Computed values

| formula | space group | case | method | remark | result | experiment |
|---|---|---|---|---|---|---|
| Cl8Cs2Hg2Pd | C2/m, no. 12 | - | DD-r2SCANH | - | calculated band-gap energy 4.88 eV | - |
| ordered Ta0.5Nb0.5W3 | P4/mmm, no. 123 | +1% (001) biaxial strain | r2SCAN | - | ΔE vs. the undeformed cell 5.066 meV/atom; average of the two in-plane principal stresses (tension taken as positive) 5.253 GPa | - |
| AgIO2Sr2 | R-3m, no. 166 | cell parameters taken from Sr2AgO2Br | PBEsol | - | calculated band-gap energy 2.66 eV | - |
| Cs3SO4Br | P-43m | - | HSE06+BSE | - | binding energy of the lowest Q = 0 exciton 1.271 eV; index of refraction at 589 nm (excitons included) 1.633 | - |
| OZr3 | R-3c, no. 167 | - | HSE06 | - | calculated band-gap energy 0.00 eV | - |
| K2PdHg2Cl8 | C2/m | +3% biaxial strain in the (100) plane, other dimensions held | PBEsol | - | ΔE vs. the undeformed cell 2.945 meV/atom; average of the two in-plane principal stresses (tension taken as positive) 0.667 GPa | - |
| Ni3AuZn | C2/c | - | r2SCAN | - | formation energy from the elements -0.01 eV atom⁻¹ | - |
| wurtzite CdSe | P63mc, no. 186 | - | r2SCAN+D3(BJ) | - | formation energy from the elements -0.72 eV atom⁻¹ | formation enthalpy -147.1 kJ/mol (α, 298.15 K, third-law evaluation, Knudsen effusion vapour pressure) |
| Ca2CdI2O2 | C2/m, no. 12 | - | r2SCAN | - | formation energy from the elements -2.15 eV atom⁻¹ | - |
| CdS | P63mc | started as P63mc | LDA | - | calculated direct band gap 1.183 eV | CdS (β, zincblende, F-43m): band gap 2.5 eV |
| Ag8Ti5V | Cmmm, no. 65 | -1.2% (001) biaxial strain | SevenNet-0 (machine-learned potential) | not the ground state | mean atomic volume 17.3 Å3/atom | - |
| Zr3IrCo2 | P-3m1 | - | PBEsol | not the ground state; doubtful | net spin moment 0.31 μB/atom | - |
| Al2Co4NiPt | Cmmm, no. 65 | - | PBEsol | - | near-Fermi-level density of states (DOS, window half-width ≈ 0.2 eV) 1.087 states/eV per atom; spin polarization near the Fermi level -59.25 %; maximum local spin moment 1.229 μ_B | - |
| In3PtSn2Sr3 | P-62m, no. 189 | +0.5% strain applied along the [0001] axis | PET-OMat-S (machine-learned potential) | - | mean atomic volume 28.7 Å3/atom | - |
| Ge2PdPt | Pmn21, no. 31 | +1.5% (001) biaxial strain | PET-OMat-S (machine-learned potential) | - | ΔE vs. the undeformed cell 4.196 meV/atom; average of the two in-plane principal stresses (tension taken as positive) 2.603 GPa | - |
| RbAuSe | Cmcm | +1% biaxial strain in the (001) plane | PBEsol | - | largest Rb–ligand distance in the first coordination shell 4.082 Å; lattice strain perpendicular to the (001) planes -0.859 % | - |